HSE06 ΔSCF on r²SCAN+rVV10 geometries predicts that an F atom (in C5HF6O2; bonded to C; one of 6 alike) of reacted hexafluoroacetylacetone (enol) (split into C5HF6O2 (on Hf) and H (on O)) on amorphous HfO$_2$ surface at a coverage of 6.7 OH per nm² (0.84 nm⁻² coverage) (remark: not checked against measurements; one small patch, and a learned potential made the glass; other products may be lower) has a ΔE$_B$(F 1s) vs. F bonded to C in gas-phase Hhfac, mean of 6 alike atoms of -1.72 eV.

HSE06 ΔSCF on r²SCAN geometries predicts that a Si-on-Ge substitution next to a F-on-O substitution in rutile GeO$_2$ (charge +1, atom: F with 2 Ge at 2.01 Å, 1 Si at 2.10 Å and 5 O at 2.42 to 2.58 Å, part of the defect) (remark: such values missed their lab check, which had only other elements) has a F 1s core-level shift with respect to F_O in the +1 charge state of -0.19 eV.

r²SCAN ΔSCF on r²SCAN+rVV10 geometries gives an F atom (bonded to 2 Al of the surface; F-surface Al 1.75 to 1.78 Å) of reacted F2 (split into 2 × F (on Al)) on amorphous Al$_2$O$_3$ with a surface fluorine density of 7.2 nm⁻² (0.90 nm⁻² coverage) (remark: not checked against measurements; one small patch, and a learned potential made the glass; the surface is metastable, as it has a lower form; other products may be lower) a F 1s core-level shift with respect to F bound to another F in gaseous F$_2$ of -1.66 eV, an initial-state component of the F 1s binding-energy shift with respect to F bonded to one other F in the free F$_2$ molecule of 0.11 eV and a final-state contribution to the F 1s core-level shift relative to F bonded to F in gas-phase F$_2$ of -1.77 eV.

PBEsol ΔSCF on r²SCAN+rVV10 geometries predicts that an F atom (bonded to C; one of 6 alike) of intact adsorbed hexafluorobutadiene on bare Si(100), with buckled dimers (p(2×2)) (coverage 0.85 per nm²) (remark: not checked against measurements) has a F 1s CLS relative to gas-phase C$_4$F$_6$ (F bonded to C, averaged over 6 atoms) of -3.26 eV.